At the r2SCAN+rVV10 with HSE06 band edges level, fcc Au (111) on trigonal SrSb<sub>2</sub>O<sub>6</sub> (10-11) (remark: this method failed a lab check: a barrier's change between two metals on one substrate) shows an electron Schottky barrier of 1.58 eV and a hole Schottky barrier of 3.27 eV.
According to r2SCAN+rVV10 with HSE06 band edges, the monolayer phosphorene/Ta (110) interface (remark: the sheet didn't stay whole; this method failed a lab check: a barrier's change between two contacts, against spectra) has an electron Schottky barrier of 0.348 eV and a hole Schottky barrier of 1.17 eV.
At the r2SCAN+rVV10 with HSE06 band edges level, rock-salt TbAs (100) on tetragonal Ba<sub>3</sub>In<sub>2</sub>O<sub>6</sub> (001) (remark: this method failed a lab check: a barrier's change between two metals on one substrate; 4f levels left out) shows an electron Schottky barrier of -0.277 eV and a hole Schottky barrier of 2.39 eV.
At the r2SCAN+rVV10 with HSE06 band edges level, L12 NbIr<sub>3</sub> (110) on tetragonal SnO<sub>2</sub> (110) (remark: this method failed a lab check: a barrier's change between two metals on one substrate) shows an electron Schottky barrier of -0.0411 eV and a hole Schottky barrier of 2.89 eV.
At the r2SCAN+rVV10 with HSE06 band edges level, the Ru (0001)/Nb<sub>2</sub>O<sub>5</sub> (110) interface shows an electron Schottky barrier of 0.969 eV.
According to r2SCAN+rVV10 with HSE06 band edges, cubic Cu<sub>3</sub>Au (111) on grossite CaAl<sub>4</sub>O<sub>7</sub> (100) (remark: this method failed a lab check: a barrier's change between two metals on one substrate) has an electron Schottky barrier of 2.47 eV and a hole Schottky barrier of 3.41 eV.
At the r2SCAN+rVV10 with HSE06 band edges level, tetragonal HfSiS (001) on cubic Cs<sub>2</sub>TeCl<sub>6</sub> (100), lattice match 3 (remark: this method failed a lab check: a barrier's change between two metals on one substrate) shows an electron Schottky barrier of 0.862 eV and a hole Schottky barrier of 2.33 eV.
According to r2SCAN+rVV10 with HSE06 band edges, monolayer GaSe on Pd(111) (remark: this method failed a lab check: a barrier's change between two contacts, against spectra) has an electron Schottky barrier of 1.22 eV and a hole Schottky barrier of 1.77 eV.
According to r2SCAN+rVV10 with HSE06 band edges, CsCl-type ThTe (110) on monoclinic As<sub>2</sub>Se<sub>3</sub> (010) (remark: this method failed a lab check: a barrier's change between two metals on one substrate) has an electron Schottky barrier of 1.05 eV and a hole Schottky barrier of 0.911 eV.
At the r2SCAN+rVV10 with HSE06 band edges level, the Pt (111)/Zr-terminated SrZrO<sub>3</sub> (101) interface shows an electron Schottky barrier of 2.82 eV.
According to r2SCAN+rVV10 with HSE06 band edges, L10 NbIr (101) on orthorhombic GeSe (100) (remark: this method failed a lab check: a barrier's change between two metals on one substrate) has an electron Schottky barrier of 0.388 eV and a hole Schottky barrier of 0.944 eV.
At the r2SCAN+rVV10 with HSE06 band edges level, cubic YSe (100) on β-Lu<sub>2</sub>Si<sub>2</sub>O<sub>7</sub> (110) (remark: this method failed a lab check: a barrier's change between two metals on one substrate) shows an electron Schottky barrier of 0.922 eV and a hole Schottky barrier of 5.80 eV.